Simulation summary

DFT (r2SCAN) run on alpha-alumina (R-3c), Si_{Al}-O_{i} complex, charge -1, C1 symmetry, atom: the defect's Si, with 6 O as neighbours finished: Einstein wavenumber ν̃_E in the stiffest direction with the remaining atoms held fixed = 662 cm^-1, Einstein wavenumber along the intermediate principal axis (all other atoms fixed) = 512 cm^-1, lowest principal Einstein frequency of the atom with the rest of the lattice held fixed = 465 cm^-1
RPBE//rev-vdW-DF2 run on splitting of surface-bound SiH2Cl2 into adsorbed SiH2Cl and one chlorine adatom on the silicon-terminated (10-12) face of TaSi2 precovered with 7.9 bromine atoms per square nanometer, 1.53 nm² cell (remark: the surface itself rearranges; the layer rearranges into a lower form than its reference; the layer rearranges into a higher form than its reference, and a lower one may exist; an adsorbed state may be short-lived; the layer has a lower arrangement that the search missed; may include a further rebuilding of the surface; only an estimate, as no saddle converged) finished: activation barrier for the back reaction starting from separately adsorbed products = 1.49 eV
r2SCAN with HSE06 band edges run on InAl3P4 (P-43m), Ni_{In}, an ordered alloy, in the growth that favours it most, with chemical potentials relative to the elements of -0.66 eV for Ni and -0.45 eV for In (remark: an unsure finite-size correction; not checked against measurements) finished: formation energy at the VBM for charge state -3 = 8.06 eV
DFT (r2SCAN) run on amorphous InGaZnO4 of low density (5.53 g/cm³), Zn atom (bonded to 4 O; 3.98 Å from the defect) at an O vacancy with one H 4.3 Å away (charge +1; as H on metal; the missing O was bonded to 3 Ga and 1 Zn; the metals nearest to the vacant site are Ga at 2.1 Å, Zn at 2.2 Å, Ga at 2.4 Å, Ga at 2.5 Å and Ga at 3.1 Å) (remark: not checked against measurements; a learned potential made the glass; the structure isn't a minimum in HSE06; without the cell's charged background, about 0.2 eV higher per unit of positive charge; with the core hole its sign may differ) finished: initial-state Zn 1s core-level binding energy shift relative to the Zn average in the defect-free film = 0.23 eV, initial-state chemical shift of the Zn 1s XPS binding energy from the same atom's defect-free value = 0.21 eV
PBEsol on HSE06 geometries run on 4H-silicon carbide, Al_{Si}-Cl_{C} complex, 4H polytype, charge +1, spin 1/2, on the hexagonal site of C and the hexagonal site of Si, about Cs symmetry, nucleus: Si with 4 C at 1.88 to 1.90 Å and 1 Si at 2.62 Å, 2.62 Å from the atom with the most spin, mean of 2 alike finished: local spin population from Voronoi analysis = 0.043 electrons
HSE06 on r2SCAN+rVV10 geometries run on wz-GaN:Mg,Zr with 16.7% Mg and 16.7% Zr as percentages of all cation sites, (0001) film at -2% biaxial strain, one quasi-random Ga32Mg8Zr8N48 cell, lowest unconstrained path found for polarization reversal in 48 formula units finished: calculated band gap Eg (at the transition state) = 2.8 eV
transition-state theory with Eckart tunneling on r2SCAN-D4//ωB97X-D3(BJ) run on the gas-phase oxygen transfer Mo(EtCp)2 + N2O → MoO(EtCp)2 + N2 (remark: the same calculation in ωB97M-V missed its lab check on rates; in ωB97M-V at 300 °C it's limited by collisions, so only an upper bound; needs a change of spin, so may be far slower; another path, which needs no crossing of spins, may set the rate; overstated, as the saddle lies below the reactants; a far lower saddle may exist) finished: base-10 logarithm of the bimolecular rate constant in cm³ molecule⁻¹ s⁻¹ for the singlet path at 100 °C in the high-pressure limit = -9.4, base-10 logarithm of the bimolecular rate constant in cm³ molecule⁻¹ s⁻¹ for the singlet path at 200 °C in the high-pressure limit = -9.4, base-10 logarithm of the bimolecular rate constant in cm³ molecule⁻¹ s⁻¹ for the singlet path at 300 °C in the high-pressure limit = -9.4, base-10 logarithm of the bimolecular rate constant in cm³ molecule⁻¹ s⁻¹ for the singlet path at 400 °C in the high-pressure limit = -9.3
r2SCAN on HSE06 geometries run on m-zirconia, Mg_{Zr}-Ta_{Zr} complex, charge -2, spin 1/2, about C1 symmetry, nucleus: O with 1 Ta at 2.02 Å and 2 Zr at 2.09 to 2.14 Å, 2.02 Å from the atom with the most spin finished: eQV_zz/h at the ¹⁷O nucleus = -1.43 MHz, local spin population from Voronoi analysis = 0.029 electrons
PBEsol ΔSCF on r2SCAN+rVV10 geometries run on clean AlN(10-10) surface, surface Al atom (bonded to 3 N, and to C of the adsorbate; 0.1 Å above the adsorbate-free surface's top heavy atom) beside the adsorbed product of the step ZnEt2 → ZnEt* + Et*, coverage 1.08 per nm² (remark: its lab check passed, but had no case like this; its calibration, in a metal, may not carry over; the product may have lower forms) finished: Al 2p3/2 core-level binding energy (CLBE, from the surface's pre-adsorption vacuum level, aligned to one measured peak) = 77.48 eV
r2SCAN+rVV10//rev-vdW-DF2 run on the reaction Ta(NH3)Cp(CO)4* → Ta(NH3)Cp(CO)3* + CO* on N-terminated ε-TaN(10-11) (remark: the same calculation in rev-vdW-DF2 missed its lab check) finished: ETS − EIS, with the adsorbed reactant as initial state = 0.16 eV
harmonic transition-state theory on r2SCAN+rVV10//rev-vdW-DF2 run on surface reaction CH2CH(CH)O(ads) + O(ads) → CHCH(CH)O(ads) + OH(ads) on Rh(100) (remark: the same calculation in rev-vdW-DF2 missed its lab check on barriers) finished: log10 of the forward reaction rate per site in s⁻¹ at unit coverages and 200 °C = 0.6, log10 of the forward reaction rate per site in s⁻¹ at unit coverages and 300 °C = 2.7, log10 of the forward reaction rate per site in s⁻¹ at unit coverages and 400 °C = 4.2, log10 of the backward rate constant in site⁻¹ s⁻¹ at 300 °C and unit coverages = 3.2
rev-vdW-DF2//r2SCAN+rVV10 run on HfF4 surface with (-111) orientation, reaction Hf* + 4 F* + 3 Sn(acac)2(g) → Hf vacancy + HfF(acac)3(g) + 3 SnF(acac)(g) at a top Hf atom (originally bonded to 6 F), 1.78 nm² cell (remark: r2SCAN+rVV10 missed its lab check on which materials etch) finished: energy change of the overall reaction per etched atom = 1.57 eV
rev-vdW-DF2 run on Al/Cu-terminated θ-CuAl2(101) slab with adsorbed Al(CH3), 1.41 nm² cell finished: work function for an areal density of 7.1 adsorbates per nm² = 4.44 eV, layer-averaged Bader charge of the adsorbates at a surface density of 7.1 nm⁻² = 0.37 e, work function for an areal density of 8.5 adsorbates per nm² = 4.43 eV, layer-averaged Bader charge of the adsorbates at a surface density of 8.5 nm⁻² = 0.37 e, work function for an areal density of 9.9 adsorbates per nm² = 4.36 eV, layer-averaged Bader charge of the adsorbates at a surface density of 9.9 nm⁻² = 0.34 e
RPBE ΔSCF on r2SCAN+rVV10 geometries run on Ru(0001), with a full layer of H in fcc hollows, C atom (in a molecule with no bond to the surface; bonded to 2 C and S) of intact adsorbed PhSH, coverage 0.99 per nm² (remark: not checked against measurements; a charge-transfer final state, so the main line may lie higher) finished: core-level C 1s binding-energy shift (relative to C bonded to 2 C and S in gaseous PhSH, after adding the adsorbate-free surface's work function) = -1.16 eV
ωB97M-V//ωB97X-D3(BJ) run on gaseous Co(OAc)3, name: tris(acetato)cobalt finished: contribution of cobalt 3d atomic orbitals to the molecular orbital holding the excess electron in the relaxed anion = 95 %, rms radius of the anion orbital holding the extra electron after geometry relaxation = 0.9 Å
DD-r2SCAN run on zinc blende indium phosphide (F-43m), Rh_{In}, net spin 0 μB at charge +2 and 1 μB at charge +1 finished: mass-weighted atomic displacement between the relaxed +2 and +1 charge states = 2.41 amu^½ Å, ΔR_max between charge states +2 and +1 = 0.13 Å
r2SCAN on r2SCAN+rVV10 geometries run on α-cristobalite SiO2(101) slab with single (Q3) silanols at a coverage of 4.9 nm⁻², O atom (in GeH3O3; bonded to H and O; accepting an H bond from O, donating an H bond to O) of the adsorbed product of the step O-GeH3* + O3 → O-GeH2(OOOH)* (earlier: Ge2H6 binds at O-H and loses GeH3 as GeH4; GeH3 = germyl), coverage 0.61 per nm² (remark: the product may have lower forms) finished: ground-state Bader charge of O = -0.61 e, atoms-in-molecules (AIM) charge on O with the core vacancy present and its charge counted = -0.43 e, change in adsorbate Bader electron population from the ground state to the core-hole state (overestimates electron transfer) = 0.12
DFT (r2SCAN) run on tantalum hemicarbide (Ta2C) (P-3m1), La_{Ta}, rich limits set by the pure elements or spontaneous vacancies, ignoring other compounds (remark: not checked against measurements) finished: solution energy of La under Ta-rich conditions, relative to bulk La = 4.81 eV, solution energy of La under C-rich conditions, relative to bulk La = 3.71 eV
transition-state theory on r2SCAN+rVV10 run on vitreous Si4O5N2, reaction Si-N + H2 → Si-H + H-N of one molecule with one Si-N bond, at one 1.73 Å bond picked as typical, with the attacked Si bonded to 2 O and 2 N, and the leaving N to 3 Si at angles of 131° and 131° to the bond (remark: not checked against measurements; a learned potential made the glass; rough, as the saddle's unstable mode wasn't resolved; the attacked bond doesn't fully break; a higher saddle may lie on the way; no tunnelling or back reaction) finished: common logarithm of the preexponential factor A in s⁻¹ (T = 25 °C, zero-point contribution included) = 10.4, common logarithm of the rate constant in s⁻¹ at T = 400 °C, given a molecule neighboring the bond = -9.7, log₁₀ k_eff (effective rate per bond in s⁻¹, equilibrium with 1 bar gas, 400 °C) = -13.5, common logarithm of the preexponential factor A in s⁻¹ (T = 400 °C, zero-point contribution included) = 10.5, common logarithm of the rate constant in s⁻¹ at T = 900 °C, given a molecule neighboring the bond = -1.2, log₁₀ k_eff (effective rate per bond in s⁻¹, equilibrium with 1 bar gas, 900 °C) = -5.1
B2GP-PLYP-D3(BJ)//ωB97X-D3(BJ) run on gas-phase ion-pair formation e⁻ + Co(EtCp)(OH) → Co(EtCp)⁺ + OH⁻ + e⁻ (remark: not checked against measurements) finished: Eth (thermochemical, 0 K) = 9.05 eV
r2SCAN molecular dynamics run on initially adsorbate-free Mo(110) slab with Cl added at an areal density of 10.7 nm⁻², recoil ejection of Cl from the surface, kick along the outward normal to the Cl atom, which has 1 Cl-Mo bond to the surface and is outermost, 0.84 nm² cell at 0 K (remark: this method missed its lab check on differences between elements' cohesive energies; the fragment may still share charge with the slab where its flight was stopped; from the kinematics of one elastic head-on hit from behind, so not a sputtering threshold) finished: minimum incident He ion energy to reach the recoil threshold = 9.14 eV, minimum incident Ne ion energy to reach the recoil threshold = 3.61 eV, minimum incident Ar ion energy to reach the recoil threshold = 3.35 eV, minimum incident Kr ion energy to reach the recoil threshold = 3.99 eV, minimum incident Xe ion energy to reach the recoil threshold = 4.98 eV, lowest primary electron energy able to impart the threshold recoil = 51.3 keV
r2SCAN+rVV10 run on TMIn on the bare InAs(110) surface, coverage 0.64 per nm², intact (remark: partly dissociated, with a bond stretched by over 18%; at best metastable, as a reacted form is lower in r2SCAN+rVV10) finished: E_def,surf = 0.56 eV, E_def(adsorbate) = 2.24 eV, adsorbate-surface interaction energy E_int at the adsorbed geometry = -4.14 eV, nonlocal dispersion contribution to the adsorption energy = -0.38 eV
DFT (r2SCAN) run on nickel disilicide (NiSi2) (Fm-3m), carbon trapped by the silicon vacancy, C next to 4 Si, one Ni atom moved from its own site to a site of Si, including the vacancy's formation, C taken from diamond, removed Si referred to the pure element (remark: not checked against measurements) finished: energy of solution ΔE_sol (ZPE not included) = 3.02 eV
hybrid DFT (HSE06) run on monoclinic hafnium oxide (P21/c), N_{O}-Ti_{Hf} complex, charge 0, spin 1/2, on the O site with 3 Hf at a mean 2.08 Å, about C1 symmetry, nucleus: Ti with 6 O at 1.87 to 2.29 Å and 1 N at 1.95 Å, part of the defect, 1.95 Å from the atom with the most spin (remark: not checked against measurements; this charge is never the stable one) finished: quadrupole coupling constant eQV_zz/h for titanium-47 = -29.1 MHz, asymmetry of the EFG tensor = 0.67